When a two-dimensional (2D) nanosheet of indium sulfide (Cmc2_1) (layer count 1) is calculated with rVV10, the conduction-band effective mass is 0.25 mₑ.

We ran GGA-PBEsol on AgAl3Co2 (P4/mmm) and found that its atomic volume is 13 Å^3/atom.